Calculations on a Ti atom (bonded to 4 Br, and to 3 O of the surface) of intact adsorbed TiBr4 on hydroxylated (0001) surface of α-Al2O3 with a bridging OH density of 15.3 nm⁻² (coverage 0.73 per nm²) with r2SCAN+rVV10 yield a minimum Ti–Br bond length of 2.49 Å, a max. Ti-Br bond distance of 2.66 Å, a distance from Ti to the nearest surface O atom of 2.12 Å, a longest Ti–O bond length to the surface of 2.27 Å and a vertical position with respect to the top non-H surface atom prior to adsorption of 1.7 Å.